First-principles data

formula & symmetry & case & functional & remark & result \\
\hline
Y$_{6}$PtGe$_{2}$Se$_{3}$ & C2/m, #12 & - & r2SCAN+rVV10 & - & net magnetization 0.00 μ_B/atom \\
trigonal Ge$_{2}$Sb$_{2}$Te$_{5}$(0001) covered by monoclinic Co$_{2}$Al$_{9}$(101) & - & - & r2SCAN+rVV10 & - & interface dipole Δ 0.00 eV \\
HgTe & P3221 & - & r2SCAN + spin-orbit coupling & The undoped crystal's own electrons and holes change the coefficient by 10 μV/K or more up to 10¹⁸ per cm³ at 600 K and up to 10¹⁹ at 900 K, and the second set's often at heavier doping and lower temperature too. Those values, of which some even have their sign reversed, hang on the gap, and on giving electrons and holes the same relaxation time. r2SCAN usually makes a gap too narrow. HSE06 gives these bands a gap of 0.89 eV & undoped electrical conductivity over relaxation time along the a axis at 300 K 6.2e-06 ×10¹⁸ per Ω m s; c-axis electrical conductivity per relaxation time σ/τ of the undoped material at 300 K 9.6e-06 ×10¹⁸ per Ω m s \\
Y8C5 & C2/m & - & r2SCAN meta-GGA & - & Y-4d N(E$_{F}$) per eV per Y atom 0.15; C-2p N(E$_{F}$) per eV per C atom 0.034 \\
InGaAs$_{2}$(001) with a HfSi overlayer & - & - & r2SCAN with HSE06 band edges & this method failed a lab check: a barrier's change between two contacts on one III–V crystal; this method failed a lab check: a barrier's change between two nitrides or other such compounds on Si or Ge & n-type SBH -0.06 eV \\
orthorhombic Co6Mn6Y & #71 & - & r2SCAN + spin-orbit coupling & - & Y orbital moment for magnetization along the c axis -0.013 Bohr magnetons; orbital moment per Y atom (M ∥ a) -0.009 Bohr magnetons \\
TiPt & P2$_{1}$/m, #11 & - & r2SCAN meta-GGA & - & principal EFG component V$_{zz}$ at the Pt site 2.78 ×10²¹ V/m²; η$_{Q}$(Pt) 0.29 \\
CaBi2O4 & C2/m & Gd on Ca's site, in the growth that favours it most & r2SCAN with HSE06 band edges & further charges may be stable & defect formation energy with E$_{F}$ halfway between the VBM and CBM -0.12 eV \\